Computed values

Task: estimate the r2SCAN+rVV10 result for Mg3Bi4Te9 [C2/m].
Answer: crystal density 6.72 g cm⁻³, energy above the lowest-energy combination of other phases 44 meV/atom and cohesive energy 2.89 eV per atom

Task: estimate the r2SCAN result for Nb5Ni6Sn6 [Cm].
Answer: bulk modulus 141 GPa

Q: What does HSE06, as a correction to r2SCAN+rVV10 give for a (001) slab of V2NiO6 [C2/m]?
A: The HSE06 ionization potential is 7.71 eV.

Q: What does r2SCAN, with faces that a learned potential relaxed and DFT didn't give for WGd2O6 [P2_12_12_1]?
A: The E_form of a 5 nm particle from MLFF-relaxed slabs not re-relaxed in DFT is -3.115 eV per atom.

Q: What does r2SCAN give for Th3As [Pbcm] (no spin)?
A: The mean atomic volume is 30.4 Å^3/atom.

Q: What does r2SCAN give for Sc2Pd6B [R-3m]?
A: The crystal density is 9.11 g cm⁻³, the energy above the lowest-energy combination of other phases is -20 meV/atom, the cohesive energy is 5.12 eV per atom and the N(EF) is 0.41 per eV per atom.

Task: estimate the r2SCAN result for OsSeS [R3].
Answer: magnetic moment 0.00 μ_B/atom

Q: What does r2SCAN+rVV10 give for Sr3TeS2 [Immm]?
A: The mean atomic volume is 30.5 Å^3/atom.